Simulation summary

We ran WC on a neutral Au vacancy (VAu) (8-fold site) in Sr4Au3Bi in No. 139 (periodic cell with 32 atoms) and found that its density of states within about 0.4 eV of the Fermi level is 0.530 states/eV per atom.